Computed values

## zinc-blende GaAs (F-43m)
revPBE results
bulk modulus: 57 GPa
observed: bulk modulus = 74.8 GPa (zincblende)